Simulation summary

1. SrErAu2Ga2 (No. 164): r2SCAN meta-GGA electronic density of states near the Fermi level (within about 0.2 eV) 0.699 states/eV per atom, degree of spin polarisation around EF -33.38 %, maximum site-projected spin moment 2.895 Bohr magnetons
2. Ge3S2Se3Te (No. 156): HSE06 hybrid DFT electronic density of states near the Fermi level (within about 0.2 eV) 0.243 states/eV per atom
3. Sr2Ru4Si2AsP (No. 38), -3% uniaxial strain along [010], other dimensions held: r²SCAN+D3(BJ) electronic density of states near the Fermi level (within about 0.2 eV) 0.447 states/eV per atom, strain-induced change in total energy 15.13 meV per atom, σ (uniaxial, tension positive) -9.322 GPa
4. ordered Sn0.5Ge0.5 (No. 164), at 2 GPa: optB88-vdW electronic density of states near the Fermi level (within about 0.2 eV) 0.223 states/eV per atom, average Fermi velocity 4.248 10⁵ m/s